DFT results

Compound  System  Method  ²⁷Al quadrupolar coupling constant [MHz]  Spin-up minus spin-down electron count in the atom's Voronoi cell [electrons]
corundum (Al2O3)  nearest-neighbor N_{O}–Cu_{i} pair, charge +2, spin 1, about C1 symmetry, nucleus: Al with 5 O at 1.81 to 2.03 Å, 1 N at 1.95 Å and 1 Cu at 2.26 Å, 2.26 Å from the atom with the most spin  DD-PBE0 on HSE06 geometries  -6.85  -0.006
wurtzite AlN  nearest-neighbor O_{N}–Ti_{Al} pair, charge 0, spin 1, about Cs symmetry, nucleus: Al with 4 N at 1.85 to 1.92 Å, 2.98 Å from the atom with the most spin, mean of 2 alike  PBEsol on HSE06 geometries  1.63  0.020